α-cristobalite SiO2(101) with 4.9 NH2 per nm², etch step (*O)3Si(NH2) + HF(g) → (*O)3SiF + NH3(g) (HF replacing NH2, with a neighbouring group of the surface as the proton's relay), 1.63 nm² cell | r2SCAN+rVV10 (remark: not checked against measurements; the surface is metastable, as it has a lower form) | energy change on adsorption of the intact reactant (negative if bound) -0.71 eV | relative energy of the separated products (separated reactants = 0) -0.85 eV | energy of reaction from infinitely separated reactants to surface-bound products prior to desorption -1.16 eV | energy required to desorb the volatile reaction product 0.31 eV
Ge(100)-(2×1), with one SH and one H on each dimer, and every SH on the same side of the row, etch step (*Ge)2(*GeH)Ge(SH) + HBr(g) → (*Ge)2GeBr(SH) + *GeH2 (HBr breaking the Ge-Ge dimer bond), at a site where one Ge atom starts bonded to S at 2.26, Ge at 2.45, Ge at 2.46, Ge at 2.50 Å, 1.28 nm² cell | ωB97M-V//r2SCAN+rVV10 (remark: not checked against measurements) | energy of adsorption before the reaction step (negative if bound) -0.25 eV | E(product) − E(separated reactants) -0.08 eV | best-site reaction energy, ΔEr, with the separated reactants as the zero of energy -0.65 eV